r²SCAN gives Zn substituting for Ti at the (131) twin boundary in C54 TiSi2 (1.37 solute atoms per nm², with a the shortest axis and c the longest) (remark: not checked against measurements) a segregation energy from the same sort of site in bulk TiSi2 (negative if bound) (most stable site) of -0.67 eV.